| Crystal | Space group | Theory | Remark | Computed bandgap [eV] | experiment |
|---|---|---|---|---|---|
| calcium titanium oxide CaTi$_{3}$O$_{6}$ | Ia$\bar{3}$, #206 | DFT-r2SCAN | - | 0.10 | - |
| hexagonal yttrium(III) hydroxide | P6$_{3}$/m, #176 | r2SCAN+rVV10 | - | 4.35 | - |
| magnesium cobalt boride Mg$_{2}$CoB$_{2}$ | Pbam, #55 | DFT-r2SCAN | - | 0.00 | - |
| Ir$_{5}$Sc$_{2}$SiB$_{2}$ | P4/mbm, #127 | DFT-r2SCAN | - | 0.00 | - |
| NdAlBi2 | P6/mmm | r2SCAN+rVV10 | 4f levels left out | 0.00 | - |
| actinium bismuth sulfide Ac$_{3}$BiS$_{3}$ | R3c, #161 | DFT-HSE06 | - | 1.14 | - |
| rubidium antimonide RbSb | P2$_{1}$2$_{1}$2$_{1}$, #19 | DFT-HSE06 | - | 1.13 | band gap = 0.88 eV |
| hexagonal cobalt monosulfide | - | DFT-HSE06 | - | 0.00 | - |
| RbLiCu2Cl4 | I222 | DFT-HSE06 | - | 3.73 | - |
| BaTiS3 | Pnma | G0W0 with spin-orbit coupling | - | 1.11 | BaTiS3 (hexagonal, P63cm): band gap = 0.3 eV (approximate value) |
| Ta4B3 | Cmcm | DFT-r2SCAN | - | 0.00 | - |
| Tl(NO₃)₃ | R-3c, No. 167 | DFT-HSE06 | - | 3.01 | - |
| intermetallic MnPd$_{3}$Au$_{5}$ | Imm2, #44 | DFT-r2SCAN | - | 0.00 | - |
| intermetallic FrAu | Pm$\bar{3}$m, #221 | DFT-HSE06 | - | 1.10 | - |
| Sc3Al2B3O12 | Ia-3d | DFT-r2SCAN | - | 3.54 | - |
| barium niobium oxide Ba$_{2}$Nb$_{2}$O$_{5}$ | I4/mmm, #139 | DFT-r2SCAN | - | 0.00 | - |
| Gd3In5O12 | P-3m1 | DFT-HSE06 | - | 2.57 | - |
| manganese iridium silicide MnIrSi | P$\bar{6}$2m, #189 | DFT-r2SCAN | - | 0.00 | - |
| iron niobium nitride Fe$_{2}$NbN$_{2}$ | P$\bar{3}$, #147 | r2SCAN+rVV10 | - | 0.00 | - |
| Ba3IrO5 | Pnnm | DFT-r2SCAN | - | 0.00 | - |
| SnScSbS$_{5}$ | P2$_{1}$/m, #11 | HSE06+D3 | - | 1.27 | - |
| palladium germanide Pd$_{3}$Ge | I4/mmm, #139 | DFT-r2SCAN | - | 0.00 | - |
| RhCu$_{2}$O$_{2}$F | Cmcm, #63 | DFT-r2SCAN | - | 0.53 | - |
| Zr2N2Te | P-3m1 | DFT-HSE06 | - | 0.00 | - |
| barium bismuth copper fluoride BaBiCuF$_{7}$ | Pc, #7 | DFT-r2SCAN | - | 1.54 | - |
| PdS$_{2}$O$_{7}$ (palladium(II) disulfate) | Cmcm, #63 | vdW-DF-cx | - | 0.56 | - |
| InSb (indium(III) antimonide) | Pmma, #51 | r2SCAN+rVV10 | - | 0.00 | InSb (sphalerite, F-43m): band gap = 0.17 eV (300 K, direct) |
| zinc cobalt manganese oxide ZnCo$_{2}$MnO$_{4}$ | Pm, #6 | r2SCAN+U | - | 0.62 | - |
| Sr2Cu2IrO5 | P-1 | DFT-r2SCAN | - | 0.46 | - |
| NaNbO$_{3}$ (sodium niobium oxide) | Pna2$_{1}$, #33 | DD-r2SCANH with spin-orbit coupling | - | 4.53 | NaNbO3 (Pbcm): band gap = 3.26 eV |
| magnesium scandium niobium oxide Mg$_{2}$ScNbO$_{6}$ | R3, #146 | DFT-HSE06 | - | 5.40 | - |
| layered cesium antimony iodide | - | an optimally tuned hybrid with spin-orbit coupling | - | 2.28 | band gap = 2.05 eV (layered perovskite) |